Crystal, Space group, Case, Functional, Remark, Result
C16H22Se8, "P-1, no. 2", -, rVV10, -, shear modulus (Hill average) 2.85 GPa; Young's modulus (Hill average) 7.85 GPa; Poisson's ratio (Hill average) 0.375
Ga2AlFe3Gd3, "Amm2, no. 38", -, PET-OMat-S (machine-learned potential), -, shear modulus (Hill average) 28.36 GPa; Young's modulus (Hill average) 75.51 GPa; Poisson's ratio (Hill average) 0.331; longitudinal speed of sound in a polycrystal 3.795 km/s; transverse speed of sound in a polycrystal 1.906 km/s; elastic Debye temperature 238.3 K
MgMnNb6, "Pm-3, no. 200", -, PET-OMat-S (machine-learned potential), -, shear modulus (Hill average) 33.71 GPa; Young's modulus (Hill average) 94.64 GPa; elastic constant C11 296.3 GPa; elastic constant C12 97.41 GPa; elastic constant C44 12.96 GPa; Poisson's ratio (Hill average) 0.404
RhMo2Ta3, "P4/mmm, no. 123", -, SevenNet-l3i5 (machine-learned potential), -, shear modulus (Hill average) 43.33 GPa; Young's modulus (Hill average) 122.5 GPa; elastic constant C11 274.5 GPa; elastic constant C12 212.4 GPa; elastic constant C13 216.9 GPa; elastic constant C33 274.8 GPa
Co3Cr, "Pm-3m, no. 221", -, PET-OMat-S (machine-learned potential), -, shear modulus (Hill average) 127.6 GPa; Young's modulus (Hill average) 285.0 GPa; elastic constant C11 223.4 GPa; elastic constant C12 74.35 GPa; elastic constant C44 182.8 GPa; Poisson's ratio (Hill average) 0.117
SnPb3S4, "Pm-3m, no. 221", -, DFT (PBEsol), -, shear modulus (Hill average) 32.84 GPa; Young's modulus (Hill average) 83.36 GPa; elastic constant C11 149.6 GPa; elastic constant C12 15.52 GPa; elastic constant C44 19.46 GPa; Poisson's ratio (Hill average) 0.269
Pb2Al3MnY3, "P-62m, no. 189", -, MACE-MPA-0 (machine-learned potential), -, shear modulus (Hill average) 38.76 GPa; Young's modulus (Hill average) 97.94 GPa; elastic constant C11 104.0 GPa; elastic constant C12 52.42 GPa; elastic constant C13 44.41 GPa; elastic constant C33 132.1 GPa
Sn2NiCu3Ag2, "Pm, no. 6", -, PET-OMat-S (machine-learned potential), -, shear modulus (Hill average) 27.49 GPa; Young's modulus (Hill average) 75.42 GPa; Poisson's ratio (Hill average) 0.372; longitudinal speed of sound in a polycrystal 3.826 km/s; transverse speed of sound in a polycrystal 1.728 km/s; elastic Debye temperature 231.0 K
Mn2Fe5In, I4/mmm, on the lattice of Mn2Fe5Al, DFT (r2SCAN), doubtful, shear modulus (Hill average) 86.45 GPa; Young's modulus (Hill average) 228.5 GPa; elastic constant C11 370.6 GPa; elastic constant C12 83.92 GPa; elastic constant C13 178.9 GPa; elastic constant C33 298.8 GPa
Zn6NiMn, "Fm-3m, no. 225", -, MACE-MPA-0 (machine-learned potential), not the ground state, shear modulus (Hill average) 42.49 GPa; Young's modulus (Hill average) 111.7 GPa; elastic constant C11 131.2 GPa; elastic constant C12 84.73 GPa; elastic constant C44 63.56 GPa; Poisson's ratio (Hill average) 0.314
ZrNbIr10, C2/m, -, PET-MAD-S 1.6 (machine-learned potential), -, shear modulus (Hill average) 177.9 GPa; Young's modulus (Hill average) 433.8 GPa; Poisson's ratio (Hill average) 0.219; longitudinal speed of sound in a polycrystal 5.026 km/s; transverse speed of sound in a polycrystal 3.014 km/s; elastic Debye temperature 403.6 K
La3AsS3, "P21/m, no. 11", -, DFT (PBEsol), -, shear modulus (Hill average) 27.39 GPa; Young's modulus (Hill average) 71.92 GPa; Poisson's ratio (Hill average) 0.313; longitudinal speed of sound in a polycrystal 4.492 km/s; transverse speed of sound in a polycrystal 2.344 km/s